Calculated properties

Calculations on hexagonal RbKNaP in P63mc with vdW-DF2 (remark: doubtful: the gap is so narrow that the bands may be inverted) yield a hole mass (harmonic mean over directions) of 1.005 m_e.